| formula | symmetry | case | functional | remark | HSE06 ionization potential of the most stable surface [eV] | depth of the HSE06 conduction band minimum below the vacuum level [eV] |
|---|---|---|---|---|---|---|
| (001) ZrGeO4 surface | I4_1/a, No. 88 | - | HSE06, as a correction to r²SCAN+rVV10 | - | 8.76 | 2.97 |
| Ca2ZnSi2O7 | P-421m | (101) surface | HSE06, as a correction to r²SCAN+rVV10 | - | 7.48 | 1.51 |
| (010) orthorhombic ZnGeN2 surface | - | - | HSE06, as a correction to r²SCAN+rVV10 | - | 6.80 | 3.50 |
| (0001) Na2Pb3S4 surface | R-3m, No. 166 | - | HSE06, as a correction to r²SCAN+rVV10 | - | 2.91 | 1.41 |
| Sr2Sn | Pnma | (001) surface | HSE06, as a correction to r²SCAN+rVV10 | about 0.3 eV more on a face of like energy | 2.51 | 1.98 |
| (001) CuIn2PSe2 surface | I-4m2, No. 119 | - | HSE06, as a correction to r²SCAN+rVV10 | - | 5.41 | 4.45 |
| (10-14) MgTiN2 surface | R-3m, No. 166 | - | HSE06, as a correction to r²SCAN+rVV10 | - | 4.55 | 3.27 |
| In3AlO6 | Ia-3 | (111) surface | HSE06, as a correction to r²SCAN | - | 7.39 | 4.24 |
| (110) CdZn3Te4 surface | P-43m, No. 215 | - | HSE06, as a correction to r²SCAN+rVV10 | - | 5.64 | 3.48 |